Task: estimate the r2SCAN result for Fe_Al at the (10-10) IDB* inversion domain boundary in hexagonal AlN (#186) (in the q = 0 charge state) (remark: not checked against measurements).
Answer: segregation energy at the site closest to the fault plane (negative = bound) -0.021 eV

Q: What does HSE06 on r2SCAN geometries (VASP) give for In_Si at a single Shockley stacking fault (1SSF) of type (3,1) on (0001) in hexagonal CSi (#186) (4H polytype, Zhdanov symbol read towards the Si-terminated face, charge state q = -1) (remark: not checked against measurements; uncertain by about 0.005 eV from the potential step across the fault)?
A: The segregation energy (on the site nearest the fault plane, negative if bound, from the bulk's hexagonal site, from the side of the polar fault on which the guest's energy is lower) is 0.024 eV and the segregation energy (on the lowest site near the fault, negative if bound, from the bulk's hexagonal site, from the side of the polar fault on which the guest's energy is lower) is -0.072 eV.

Q: What does HSE06 on r2SCAN geometries give for Al_Cd at the (111) CTB in cubic CdTe (#216) (rotational twin, charge state +1) (remark: not checked against measurements)?
A: The dopant segregation energy at the site closest to the fault plane, taken from the side of the polar fault with the lower dopant energy, negative values meaning segregation is favored is 0.014 eV and the dopant segregation energy at the most favorable site near the fault, taken from the side of the polar fault with the lower dopant energy, negative values meaning segregation is favored is -0.003 eV.

Q: What does HSE06 on r2SCAN geometries (VASP) give for Se substituting for Si at an extrinsic stacking fault (ESF) on (111) in cubic Si (#227) (in the q = 0 charge state) (remark: not checked against measurements)?
A: The segregation energy at the site closest to the fault plane (negative = bound) is -0.094 eV and the minimum segregation energy among sites near the fault, negative if attractive is -0.118 eV.

Q: What does PBEsol on r2SCAN geometries give for V substituting for Mo at the (112) coherent twin boundary in cubic Mo (#229) (remark: not checked against measurements)?
A: The segregation energy at the site closest to the fault plane (negative = bound) is 0.147 eV and the minimum segregation energy among sites near the fault, negative if attractive is 0.087 eV.

Q: What does PBEsol on r2SCAN geometries give for Au_Rh at the (111) CTB in cubic Rh (#225) (remark: not checked against measurements)?
A: The segregation energy at the site closest to the fault plane (negative = bound) is -0.015 eV.

Q: What does PBEsol on rescaled r2SCAN geometries (VASP) give for In on Ge's site at the I3 (T2) stacking fault on (0001) in Ge (P63/mmc) (charge -1) (remark: not checked against measurements)?
A: The segregation energy at the site closest to the fault plane (negative = bound) is -0.001 eV.

Task: estimate the PBEsol on r2SCAN geometries result for Te_Ru at the unstable stacking fault along the 1/3[1-100] slip path on (0001) in hexagonal Ru (#194) (remark: not checked against measurements; the reference site may not be converged).
Answer: segregation energy at the site closest to the fault plane (negative = bound) -0.854 eV